First-principles data

Compound & Space group & System & Method & Remark & Result \\
\hline
Cu2 S1 Te2 & C2/m, No. 12 & +3% isotropic strain within the (001) plane & r2SCAN meta-GGA & - & lowest ω_opt(Γ) (< 0 if imaginary) 40.18 cm-1 \\
Li3 Ni1 & P4/mmm, No. 123 & - & HSE06 hybrid DFT & doubtful: it relaxed to a cell whose proportions differ from the given one's by over 8% & lowest ω_opt(Γ) (< 0 if imaginary) 116.4 cm-1 \\
Cu3 Ti1 & Pmmn, No. 59 & -1% axial strain in the [010] direction & r2SCAN meta-GGA & - & lowest ω_opt(Γ) (< 0 if imaginary) 116.6 cm-1 \\
ZnCd4S2Se3 & R3m & -2% biaxial strain in the (0001) plane & DFT (PBEsol) & - & lowest ω_opt(Γ) (< 0 if imaginary) 24.02 cm-1 \\
C1 Sn2 & I-4m2, No. 119 & - & HSE06 hybrid DFT & - & lowest ω_opt(Γ) (< 0 if imaginary) 41.50 cm-1 \\
ordered GeS0.2Se0.6Te0.2 & R3m, No. 160 & - & PET-OMAD-S (machine-learned potential) & - & lowest ω_opt(Γ) (< 0 if imaginary) 41.71 cm-1 \\
ordered Mg0.2Cd0.8S & R3m, No. 160 & -1.2% isotropic strain within the (11-20) plane & r2SCAN meta-GGA & - & lowest ω_opt(Γ) (< 0 if imaginary) 29.23 cm-1 \\
C2 V1 W1 & Amm2, No. 38 & - & PET-OMat-S (machine-learned potential) & - & lowest ω_opt(Γ) (< 0 if imaginary) 170.3 cm-1 \\
ordered NaBeAs0.25P0.75 & I4mm, No. 107 & at 3 GPa & r2SCAN+D4 & - & lowest ω_opt(Γ) (< 0 if imaginary) 147.2 cm-1; orientationally averaged electronic relative permittivity ε_r,∞ 6.807; long-wavelength refractive index n_∞ averaged over polarisation directions 2.609 \\
ordered Al0.8Ga0.2N & Immm, No. 71 & biaxially strained by -3.6% in the (001) plane, cell otherwise fixed & r2SCAN meta-GGA & - & lowest ω_opt(Γ) (< 0 if imaginary) 191.6 cm-1; orientationally averaged electronic relative permittivity ε_r,∞ 4.930; long-wavelength refractive index n_∞ averaged over polarisation directions 2.220 \\
ordered Hf0.5Zr0.5SSe & Cm, No. 8 & - & HSE06+D3 & - & lowest ω_opt(Γ) (< 0 if imaginary) 61.42 cm-1 \\
C5 Mo2 Si3 & R3m, No. 160 & - & r2SCAN meta-GGA & - & lowest ω_opt(Γ) (< 0 if imaginary) 77.11 cm-1 \\